| compound | space group | case | theory | ⟨ε⊥⟩ [%] |
|---|---|---|---|---|
| 1T-TiSe2 | P-3m1, trigonal | -1.2% uniaxial strain parallel to [1-100] | r²SCAN+D3(BJ) | 0.278 |
| Ba2AuCu | R3m, rhombohedral | +1.2% uniaxial strain parallel to [1-100] | r²SCAN | -0.351 |
| PdNi2Al | P4/mmm, tetragonal | -0.5% uniaxial strain parallel to [001] | r²SCAN | 0.184 |
| Mo2Ag2Cu | I4mm, tetragonal | +2.4% uniaxial strain parallel to [001] | r²SCAN | -0.768 |
| Al3NAs2 | I-4m2, tetragonal | -1.5% uniaxial strain parallel to [110] | r²SCAN | 0.517 |
| GaAl2N3 | P-3m1 | +2% uniaxial strain along [11-20] | r²SCAN | -0.331 |
| ZrCoNiSi2 | I-4m2, tetragonal | -1% uniaxial strain parallel to [001] | r²SCAN | 0.343 |
| 15R-SiC | R3m, rhombohedral | -0.8% uniaxial strain parallel to [11-20] | HSE | 0.116 |
| C16 Zr2Ni | - | +0.75% uniaxial strain parallel to [110] | r²SCAN | -0.352 |
| Mg2ZnO3 | I4/mmm, tetragonal | -2.4% uniaxial strain parallel to [110] | r²SCAN | 0.730 |
| Mg2CdZnO4 | R3m | +1% uniaxial strain along [0001] | GGA-PBEsol | -0.260 |
| LaCuO3 | R-3c, rhombohedral | +1.2% uniaxial strain parallel to [0001] | r²SCAN | -0.382 |
| Ca3Cu2Zn2P4 | P-3m1, trigonal | -3% uniaxial strain parallel to [0001] | r²SCAN | 0.508 |
| AgCuSc2Se4 | I-42m, tetragonal | +1.5% uniaxial strain parallel to [001] | r²SCAN | -0.582 |
| delta′-NbN | P63/mmc, hexagonal | +1.6% uniaxial strain parallel to [0001] | r²SCAN | -0.290 |
| HfS2 | R-3m, rhombohedral | +1% uniaxial strain parallel to [0001] | HSE06+D3 | -0.031 |
| Sr2IrH5 | I4mm, tetragonal | +2.4% uniaxial strain parallel to [001] | HSE | -0.460 |
| InAl4P4As | R3m, rhombohedral | +1% uniaxial strain parallel to [1-100] | r²SCAN | -0.248 |
| 1T-SnSe2 | P-3m1 | +0.75% uniaxial strain along [1-100] | r²SCAN+D3(BJ) | -0.209 |
| Cd5Se3Te2 | R3m | -1.5% uniaxial strain along [0001] | HSE | 0.441 |
| 2H delafossite AgAlO2 | - | +3% uniaxial strain parallel to [0001] | r²SCAN | -0.408 |
| RhCu2In | P4/mmm, tetragonal | -1.2% uniaxial strain parallel to [001] | r²SCAN | 0.399 |
| Ba2IrZnN | P4/mmm, tetragonal | -2% uniaxial strain parallel to [110] | r²SCAN | 0.709 |
| TiMo3Se2Te6 | P3m1 | -1% uniaxial strain along [1-100] | r²SCAN+rVV10 | 0.236 |
| Ga3Al2AsSb4 | R3m, rhombohedral | -0.8% uniaxial strain parallel to [0001] | r²SCAN | 0.164 |
| Cu5Si | P-62m | -2% uniaxial strain along [11-20] | r²SCAN | 0.866 |
| InAl4PAs4 | R3m | +0.75% uniaxial strain along [0001] | r²SCAN | -0.152 |
| InAl2NP2 | I-4m2, tetragonal | -3% uniaxial strain parallel to [001] | r²SCAN | 0.946 |
| AgAlS2 | R-3m, rhombohedral | -2.4% uniaxial strain parallel to [1-100] | HSE | 0.530 |
| Ni2B | I4/mcm, tetragonal | +2.4% uniaxial strain parallel to [001] | r²SCAN | -0.628 |
| Fr4Na4Te3Se | I4mm | +1% uniaxial strain along [110] | HSE | -0.314 |
| Cu2Ga3 | P-3m1, trigonal | +2.25% uniaxial strain parallel to [0001] | r²SCAN | -0.686 |